First-principles data

According to r2SCAN+U, NbVF6 (0 1 1) (P-1, no. 2) (top layer F, then 2 F) has a local magnetic moment of the topmost V atoms of 2.22 μB and a local magnetic moment of the topmost Nb atoms of 0.46 μB.

According to r2SCAN with HSE06 band edges, substitutional Sb on the Te site in SnTe3O8 (Ia-3, no. 206) has a trap level E_t − E_v (1-/0) of 1.78 eV and a trap depth E_c − E_t (1-/0) of 2.87 eV.

At the r²SCAN level, Bi2MoO6 (Cmce) shows a minimum molybdenum–oxygen bond distance d_min of 1.87 Å and a minimum bismuth–oxygen bond distance d_min of 2.23 Å.

At the r²SCAN level, Mg2ZnSeS2 (Cmc21, no. 36) shows a ΔE_f of -1.4 eV/atom.

According to r²SCAN, a neutral P vacancy in YPS (Pnma) (P-rich) has a formation energy before geometry optimization of 1.79 eV.

At the r²SCAN level, the neutral O vacancy in Ge(SeO3)2 (P21/c, no. 14) (lattice site 4e, (x, y, z) = (0.28, 0.16, 0.98), at the O-rich chemical potential) shows a formation energy before geometry optimization of 3.40 eV and a variation of the total magnetic moment of 0.0 μB.

According to r2SCAN+rVV10, Sr2SeCl2 (R-3m, no. 166) has a single-layer electron affinity of 2.67 eV, a layer thickness between outermost atomic planes of 6.41 Å, a monolayer strain on release from the crystal of -0.1 %, a basal spacing of the crystal of 9.18 Å and a closest interlayer contact distance of 3.79 Å.

According to r2SCAN+rVV10, Bi2ZnF12 (0 1 1) (P-1, no. 2) (top layer F, then F and F) has a Δz of surface F (positive away from the slab center) of 0.09 Å.

According to r²SCAN, CePd2As2 (1 0 1) (I4/mmm, no. 139) (top layer As, then Pd) has a local magnetic moment of the topmost Ce atoms of 1.00 μB.

At the HSE06 level, Cu on the Al site in AgCuAl2Te4 (I-42m, no. 121) shows a trap level E_t − E_v (2-/1-) of 0.58 eV and a trap depth E_c − E_t (2-/1-) of 0.91 eV.

According to r2SCAN with HSE06 band edges, B vacancy in Pb6B10O21 (P-1) (site 2i at 0.28 0.83 0.24) (remark: further charges may be stable) has a no. of unpaired electrons for defect charge +1 of 2, a no. of unpaired electrons for defect charge 0 of 1, a no. of unpaired electrons for defect charge -2 of 1 and a no. of unpaired electrons for defect charge -3 of 0.00.

According to HSE06, substitutional Li on the Sr site in SrCaSn (Pnma, no. 62) has a trap level E_t − E_v (1-/0) of 0.01 eV and a trap depth E_c − E_t (1-/0) of 0.66 eV.